optB86b-vdW run on tetragonal tantalum arsenide (TaAs) in I4₁md, Sb atom occupying a Ta lattice site, 1 in 18 (remark: doubtful: it includes the strain energy of another functional's geometry) finished: ΔE_sub = 3.99 eV
MACE-MPA-0 (machine-learned potential) run on orthorhombic NbRh in Pmma, Cd atom occupying a Rh lattice site (site 1 of 2), 1 in 12 finished: ΔE_sub = 1.82 eV
LAK run on O1-nickel dioxide in P3̄m1, Ru atom occupying a Ni lattice site, 1 in 9 (remark: doubtful: it includes the strain energy of another functional's geometry) finished: ΔE_sub = -0.07 eV
PET-MAD-S 1.6 (machine-learned potential) run on Cu3AsS4 in P-43m, Si substituting for As, 1 in 4 finished: ΔE_sub = -2.13 eV